Simulation summary

| formula | symmetry | case | theory | remark | result |
|---|---|---|---|---|---|
| PbBeSSe | No. 25 | - | PBEsol | - | ΔH_f -0.4 eV/atom |
| InS | - | 2D sheet, +1.2% uniaxial strain along a shortest lattice vector | PBEsol | - | ionization potential (IP) 6.4 eV |
| In6SbBi5 | No. 25 | +1% biaxial strain in the (001) plane | WC | doubtful | mean density of states in a window of roughly ±0.4 eV centred on E_F 0.318 states/eV per atom |
| TaMo2Cu2Al6 | Cm | +0.8% biaxial strain in the (001) plane | PBE | - | longest Mo bond length in the first coordination shell 2.972 Å; relative change in the (001) interplanar spacing -0.782 % |
| MgSiBi2 | No. 156 | - | PBE | - | mean density of states in a window of roughly ±0.2 eV centred on E_F 0.453 states/eV per atom; average electron speed at the Fermi level 3.499 10⁵ m/s |
| MoAu7 | No. 225 | - | optB88-vdW | doubtful: the run may have ended in a false, metastable or unconverged electronic or spin state | mean density of states in a window of roughly ±0.2 eV centred on E_F 1.274 states/eV per atom; highest spin moment of any atom 0.000 μB |
| BaCu3V4O12 | No. 148 | - | r2SCAN | - | calculated band gap on the k-point mesh, which may exceed the true gap (0 if below 0.1 eV) 0.00 eV |
| NaCuSe | No. 129 | +2% uniaxial strain along [110] | CHGNet 0.3.0 (machine-learned potential) | - | min. optical phonon freq. at Γ (imag. as negative) -53.07 cm-1 |
| WO2F2 | No. 26 | -2% biaxial strain in the (100) plane | rev-vdW-DF2 | doubtful | hole effective mass (harmonic mean over directions) 1.631 mₑ |
| rhombohedral CsGeBr3 | R3m | - | rev-vdW-DF2 | - | calculated minimum direct band gap 0.590 eV |
| MgZnO2 | No. 31 | +3% uniaxial strain along [010] | PBE | - | lattice constant a 3.271 Å; cell length b 5.721 Å; lattice constant c 5.517 Å; crystallographic density D_x 3.914 g/cm^3; nearest-neighbor distance averaged over all atoms 1.973 Å; distance from oxygen to the closest atom in its first coordination shell 1.972 Å |
| NbS2 | No. 164 | +2% biaxial strain in the (0001) plane | optB88-vdW | - | average volume per atom 20 A^3/atom |